Cu3PSe4 (110) [No. 121]; r2SCAN (remark: may be polar); surface energy 0.35 J/m²
GaPt4Mn3 [No. 139]; r2SCAN; largest atomic moment 4.05 μB; magnetisation 0.00 T; size of the spin polarisation at Fermi level 0.00 %; lead of parallel spins over the best other order -139 meV per magnetic atom
HgCaC4 [No. 69]; r²SCAN+rVV10; net magnetic moment 0.00 μB per atom
ordered Mg0.5Zn0.5As2 [No. 22]; r2SCAN; density 4.75 g/cm³; energy above competing phases 56 meV/atom; cohesive energy 2.73 eV/atom
Cd10GdNaO8S4 [No. 1]; HSE06; calculated band gap 1.56 eV
Co16Ta3 [No. 176]; r2SCAN; volume 11.7 Å³ per atom
V9TiO25 [No. 11]; r²SCAN+U (remark: the magnetic order is undecided); net magnetic moment 0.03 μB per atom
Co2NiSn3 [P6/mmm]; r2SCAN; volume 17.1 Å³ per atom